Calculations on a neutral He interstitial in Ba2Cu2CoO2S2 (space group I4/mmm) (36-atom cell) with PBEsol yield a density of states N(E) averaged over approximately EF ± 0.4 eV of 0.382 states/eV per atom and a largest local spin magnetic moment μ_spin of 2.122 μB.

With r2SCAN, we obtain for a (101) thin film of Ti4SiBi2 (about 9 Å thick (on the ordered crystal's own axes), with Hf for the outermost Ti) an electron work function of 3.58 eV.

Calculations on a sheet of NaH2I (space group P21/m) (2 layers) with r²SCAN+D3(BJ) yield a cleavage energy Ecl of 0.08 J m-2.

With r2SCAN, we obtain for a Sn atom occupying a Sb lattice site in PbFrSb (space group C2/m) (1 in 12) a density of states N(E) averaged over approximately EF ± 0.4 eV of 0.210 states/eV per atom.

With BEEF-vdW, we obtain for ordered MoAs0.75P0.25 (space group Pm) a density of states N(E) averaged over approximately EF ± 0.4 eV of 0.653 states/eV per atom.

Calculations on Fe3Ru3V2 (space group R3m) with PBEsol yield a density of states N(E) averaged over approximately EF ± 0.4 eV of 0.836 states/eV per atom, a spin polarisation near the Fermi level of -7.92 % and a largest local spin magnetic moment μ_spin of 2.909 μB.

Calculations on cadmium germanium nitride (space group I-42d) with PBEsol yield a calculated width of the largest electronic gap close to EF of 0.823 eV and a calculated energy gap between occupied and unoccupied states of 0.823 eV.

With LDA, we obtain for the (010) surface of CaYCuTe3 (space group P21/m) (8.4 Å film) a calculated smallest valence-to-conduction band gap at the same k-point of 1.283 eV.